LDA + Landauer transport predicts that Co at the (11-24)[1-100] symmetric tilt grain boundary in hcp Ru (substitutional at Ru site, 1.55 solute atoms/nm²) (remark: the same calculation in r2SCAN missed its lab check on pure metals' clean boundaries; what a magnetic solute adds depends strongly on the functional; the functionals differ on the solute's moment; may not be converged; its magnetic state is unsure) has a ΔγGB (specific resistance change from the clean GB) of -0.011 fΩ m², an areal resistance of 0.724 fΩ m², a mean probability of electron backscattering at the interface of 56.0 % and an area-normalized Landauer conductance of 0.7744 ×10¹⁵ S/m².
LAK + Landauer transport predicts that H at the Σ17 (530)[001] symmetric tilt grain boundary in bcc Mo (interstitial, 3.46 solute atoms per nm²) (remark: the same calculation in r2SCAN missed its lab check on pure metals' clean boundaries; the solute changed the boundary's structure; may not be converged) has a ΔγGB (specific resistance change from the clean GB) of -0.030 fΩ m², an areal resistance of 0.907 fΩ m², a mean probability of electron backscattering at the interface of 51.2 % and an area-normalized Landauer conductance of 0.5646 ×10¹⁵ S/m².